Simulation summary

Crystal	Space group	System	Theory	Result
Ba2BN2Br	R-3m, rhombohedral	-	diffusion Monte Carlo on cohesion (with LDA's fixed nodes)	atomisation energy per atom calculated with diffusion QMC 5.03 eV/atom
YMn2B6	Immm, orthorhombic	double counting: fixed, kelvin: 600	r2SCAN+DMFT at 600 K with a fixed double counting	magnetic-ion PDOS normalized to the total DOS at the poorer DMFT gap edge (0 when the gap is absent or determined by a wide band) 0.00 %